Calculated properties

aminated m-HfO2(001) holding bridging NH2 and bridging OH at 3.8 and 3.8 per nm² respectively, one impact of a neutral 25 eV Ar atom, incident along the normal, aimed at a point 0.1 Å from the highest Hf atom, on a line that passes 1.90 Å from H 1.2 Å above the top and 1.82 Å from N 0.4 Å above the top, slab at 0 K, depths below the host's highest atom, negative above it by r2SCAN molecular dynamics (remark: one trajectory, not a mean) → slab kinetic energy at 122.2 fs 5.01 eV
single layer of WSe2, one impact of a neutral 25 eV Kr atom, incident along the normal, on a line that passes 0.51 Å from Se at the top and 1.48 Å from W 1.7 Å below the top, slab at 0 K, depths below the host's highest atom, negative above it by r2SCAN molecular dynamics (remark: one trajectory, not a mean) → slab kinetic energy at 73.6 fs 11.62 eV, slab kinetic energy at 107 fs 10.72 eV, slab kinetic energy at 135.2 fs 6.62 eV, slab kinetic energy at 161.4 fs 6.29 eV, slab kinetic energy at 187.3 fs 7.22 eV, slab kinetic energy at 228.5 fs 6.55 eV
F/Si(100)-(2×1) (two F per dimer, one on each atom), one impact of a neutral 25 eV Cl atom, incident along the normal, on a line that passes 1.31 Å from Si 2.5 Å below the top and 0.63 Å from Si 3.9 Å below the top, slab at 0 K, depths below the host's highest atom, negative above it by r2SCAN molecular dynamics (remark: one trajectory, not a mean) → slab kinetic energy at 0.8 fs 0.00 eV, slab kinetic energy at 6.2 fs 0.00 eV, slab kinetic energy at 11.6 fs 0.01 eV, slab kinetic energy at 17 fs 0.04 eV, slab kinetic energy at 22.4 fs 0.16 eV, slab kinetic energy at 27.9 fs 0.38 eV
bare (0001) surface of α-quartz SiO2, closed by siloxane bridges, one impact of a neutral 25 eV Ar atom, incident along the normal, aimed at a point 0.1 Å from the highest Si atom, on a line that passes 1.57 Å from O at the top and 1.51 Å from O 0.1 Å below the top, slab at 0 K, depths below the host's highest atom, negative above it by r2SCAN molecular dynamics (remark: one trajectory, not a mean) → slab kinetic energy at 57.5 fs 10.42 eV, slab kinetic energy at 74 fs 11.12 eV, slab kinetic energy at 115.4 fs 7.67 eV, slab kinetic energy at 530.5 fs 2.87 eV
initially bare W(110) after adding 14.2 F per nm², one impact of a neutral 15 eV Ar atom, incident along the normal, aimed at a point 0.1 Å from the highest atom, which is F, on a line that passes 0.08 Å from F 1.6 Å above the top and 1.37 Å from W at the top, slab at 0 K, depths below the host's highest atom, negative above it by r2SCAN molecular dynamics (remark: one trajectory, not a mean) → slab kinetic energy at 1.3 fs 0.00 eV, slab kinetic energy at 8.9 fs 0.00 eV, slab kinetic energy at 16.6 fs 0.10 eV, slab kinetic energy at 24.6 fs 2.88 eV, slab kinetic energy at 26.4 fs 4.04 eV, slab kinetic energy at 57.4 fs 8.33 eV
rearranged configuration of F- and NH-bearing amorphous Si3N4, one impact of a neutral 25 eV H atom, incident along the normal, aimed at a point 0.1 Å from the highest Si atom, on a line that passes 0.69 Å from F 0.6 Å above the top and 0.10 Å from Si 0.8 Å below the top, slab at 0 K, depths below the host's highest atom, negative above it by r2SCAN molecular dynamics (remark: one trajectory, not a mean; a learned potential made the glass) → slab kinetic energy at 57 fs 1.40 eV
substrate-free graphene, one impact of a neutral 50 eV Ar atom, incident along the normal, on a line that passes 1.10 Å from C at the top and 1.11 Å from C at the top, slab at 0 K, depths below the host's highest atom, negative above it by r2SCAN molecular dynamics (remark: one trajectory, not a mean) → slab kinetic energy at 0.8 fs 0.00 eV, slab kinetic energy at 5 fs 0.00 eV, slab kinetic energy at 9.2 fs 0.05 eV, slab kinetic energy at 13.5 fs 1.13 eV, slab kinetic energy at 16.3 fs 3.75 eV, slab kinetic energy at 19.4 fs 8.22 eV
single layer of WS2, one impact of a neutral 25 eV Ar atom, incident along the normal, aimed at a point 0.1 Å from the highest W atom, on a line that passes 1.77 Å from S at the top and 1.80 Å from S at the top, slab at 0 K, depths below the host's highest atom, negative above it by r2SCAN molecular dynamics (remark: one trajectory, not a mean) → slab kinetic energy at 48.3 fs 7.34 eV, slab kinetic energy at 63.7 fs 6.99 eV, slab kinetic energy at 76.7 fs 5.18 eV, slab kinetic energy at 88.8 fs 4.43 eV, slab kinetic energy at 100.4 fs 5.71 eV, slab kinetic energy at 111.8 fs 8.47 eV